First-principles data

interface between NiW and a-ZrO2 by r2SCAN with HSE06 band edges (remark: a learned potential made the glass; doubtful) → hole injection barrier 3.686 eV
I-42d CdSiAs2(110) on P-4m2 InGaP2(112) [zincblende (110)], fit 3 by r2SCAN+rVV10 with dielectric-dependent hybrid r2SCAN band edges (remark: not checked against measurements) → valence band offset (CdSiAs2 relative to InGaP2) 0.20 eV, conduction band offset (CdSiAs2 relative to InGaP2) -0.16 eV
Hg0.1875Cd0.8125S/Cd0.4375Mg0.5625S0.375Se0.625 on InP(001) by HSE06+SOC → conduction band offset (Cd0.4375Mg0.5625S0.375Se0.625 relative to Hg0.1875Cd0.8125S) 0.842 eV, valence band offset (Hg0.1875Cd0.8125S relative to Cd0.4375Mg0.5625S0.375Se0.625) 0.091 eV, theoretical band gap of Hg0.1875Cd0.8125S 1.727 eV, theoretical band gap of Cd0.4375Mg0.5625S0.375Se0.625 2.659 eV
perovskite KTaO3 (100)/tetragonal HfO2 (001) by r2SCAN+rVV10 → work of separation 0.45 J m⁻², minimum interfacial distance 2.16 Å, interfacial dipole -2.52 eV
amorphous Si0.8Al0.2O1.9 on GaN by r2SCAN with hybrid band edges (remark: a learned potential made the glass) → valence band offset (GaN relative to Si0.8Al0.2O1.9) 2.135 eV
interface between crystalline Ag and a-ZrO2 by DFT-r2SCAN (remark: a learned potential made the glass) → vacuum WF of the gate electrode with the dielectric removed 4.498 eV, unrelaxed work of separation 0.423 J m⁻²
rhombohedral NdAlO3 (11-20)/ferroelectric orthorhombic HfO2 (110) by r2SCAN+rVV10 → work of separation 2.65 J m⁻², minimum interfacial distance 1.92 Å, interfacial dipole 1.99 eV
Pnnm CrB4(101) on P-4m2 AlGaAs2(001) [zincblende (100)] by r2SCAN+rVV10 with HSE06 band edges (remark: this method failed a lab check: a barrier's change between two metals on one substrate) → electron injection barrier 0.76 eV, hole injection barrier 0.99 eV
P21/m ZrS3(001) on Fm-3m BaTe(100) by r2SCAN+rVV10 → work of separation 0.34 J m⁻², minimum interfacial distance 3.69 Å, interfacial dipole 0.36 eV
Au on N-terminated diamond (100) by r2SCAN with HSE06 band edges (remark: this method failed its lab check) → electron injection barrier 3.45 eV, hole injection barrier 1.85 eV
a-La0.6Si0.4O1.7 deposited on GaN by r2SCAN with hybrid band edges (remark: a learned potential made the glass; this method failed a lab check: barrier for electrons) → conduction band offset (La0.6Si0.4O1.7 relative to GaN) 2.568 eV
Pt (111) on top of MgTiO3 (0001) by r2SCAN+rVV10 → interface spacing 2.30 Å
PtSeS/WSi2N4 heterobilayer by r2SCAN+rVV10 → interlayer adhesion energy 17.77 meV/Å^2, interlayer separation 3.306 Å, interfacial dipole 0.169 eV
Ta (110) on top of baddeleyite-structured ZrO2 (111) by r2SCAN+rVV10 (remark: this method failed a lab check: a work of adhesion's change between two substrates) → work of separation 2.38 J m⁻², Wad (capped at 2γ_metal) 2.38 J m⁻², Young contact angle θY 100 degrees
I4/mmm NbGa3(001) on R-3m KPrS2(10-14) by r2SCAN+rVV10 (remark: this method failed a lab check: work of separation) → work of separation 0.77 J m⁻²
magnesium impurity on the gallium site at the ErAs(001)-on-GaAs(001) interface, arsenic-terminated, 1.56×10¹⁴ atoms/cm² by DFT-HSE06 (remark: an idealized interface; the same calculation in r2SCAN failed its lab check on Si and Ge) → impurity segregation energy (interface minus bulk GaAs) -0.29 eV
B2 HoRh (111)/TiSi2-type RuAl2 (001) by r2SCAN+rVV10 (remark: this method failed a lab check: work of separation) → work of separation 3.61 J m⁻²
Zn0.375Mg0.625Se0.375Te0.625/In0.75Al0.125Ga0.125As0.75Sb0.25, pseudomorphic on InAs(110) by HSE06+SOC → valence band offset (Zn0.375Mg0.625Se0.375Te0.625 relative to In0.75Al0.125Ga0.125As0.75Sb0.25) -0.904 eV, theoretical band gap of Zn0.375Mg0.625Se0.375Te0.625 2.378 eV, theoretical band gap of In0.75Al0.125Ga0.125As0.75Sb0.25 0.348 eV
Ge_Si substitutional impurity at the WSi2(110)∥Si(001) interface, 1.12×10¹⁴ atoms/cm² by DFT-HSE06 (remark: an idealized interface; the same calculation in r2SCAN failed its lab check) → interface segregation energy E_seg with respect to bulk Si -0.12 eV, impurity segregation energy (interface minus bulk WSi2) -0.83 eV, impurity energy in bulk WSi2 relative to bulk silicon 0.71 eV, change in n-type Schottky barrier height (doped − undoped) -0.01 eV
cubic Ir (110)/half-Heusler TmNiSb (110) by r2SCAN+rVV10 (remark: this method failed a lab check: work of separation) → work of separation 3.74 J m⁻²
GdSi2 on Si (100), with segregated Te by DFT-r2SCAN → interface energy per unit area 0.64 J m⁻²
hexagonal Sc5Si3 (10-11)/orthorhombic ZnSb (001) by r2SCAN+rVV10 → minimum interfacial distance 2.44 Å, interfacial dipole -1.17 eV
O as an interstitial at the interface of Si0.5Ge0.5 on Si(111), 1.95×10¹⁴ per cm² by DFT-HSE06 (remark: the alloy is an ordered stand-in) → relative energy of an interstitial in bulk silicon (main interface site as zero) 0.30 eV, ΔE (interface interstitial minus main interface site) 0.00 eV, E(interstitial in Si0.5Ge0.5 bulk) − E(main interface site) -0.02 eV
orthorhombic AlGaN2 (110) [wurtzite (10-10)]/trigonal ZrS2 (0001) heterostructure by r2SCAN+rVV10 with HSE06 band edges → valence band offset (AlGaN2 relative to ZrS2) 0.12 eV, conduction band offset (AlGaN2 relative to ZrS2) 2.84 eV
cubic CaF2 (110)/cubic ZrN (100) by r2SCAN+rVV10 (remark: carriers leaked into the film; this method missed its lab check) → static relative permittivity of the film normal to the interface 6.96
amorphous Ta0.8Mg0.2O2.2 on SiGe3 by r2SCAN with hybrid band edges (remark: a learned potential made the glass; this method failed its lab check) → conduction band offset (Ta0.8Mg0.2O2.2 relative to SiGe3) 1.416 eV, valence band offset (SiGe3 relative to Ta0.8Mg0.2O2.2) 3.678 eV
Br_i at the Ge/Si(110) heterointerface, 1.59×10¹⁴ atoms/cm² by DFT-r2SCAN (remark: another sort of site lies lower) → relative energy of an interstitial in bulk silicon (main interface site as zero) 0.25 eV, energy with respect to the main interfacial site when replacing Si in the silicon interior 0.20 eV, E(Ge site, 1st atomic layer of Ge) − E(main interface site) -0.27 eV, dopant energy on the Ge lattice site in the second Ge atomic layer from the interface, relative to the primary interface site -0.36 eV, ΔE (interface interstitial minus main interface site) 0.00 eV, energy with respect to the main interfacial site when replacing Ge in the germanium interior -0.46 eV
I4/mcm Ta5Si3(110) on P41212 TeO2(110) by r2SCAN+rVV10 (remark: this method failed a lab check: work of separation) → work of separation 3.89 J m⁻²
a-Al0.6Mg0.4O1.11N0.12 deposited on GaN by dielectric-dependent PBE0 (remark: a learned potential made the glass) → theoretical gate dielectric bandgap 5.905 eV
trigonal GaAsO4 (01-12)/ferroelectric orthorhombic HfO2 (110) heterostructure by r2SCAN+rVV10 with HSE06 band edges → valence band offset (GaAsO4 relative to HfO2) -1.09 eV, conduction band offset (GaAsO4 relative to HfO2) -1.82 eV
amorphous P2Si2O9 on Ge by DFT-r2SCAN (remark: a learned potential made the glass; this method failed its lab check) → insulator mass density ρ 2.057 g/cm^3, insulator ε∞ 2.039
ScIr2 on GaP (100) by r2SCAN with HSE06 band edges (remark: this method failed its lab check) → electron injection barrier 0.94 eV, hole injection barrier 1.29 eV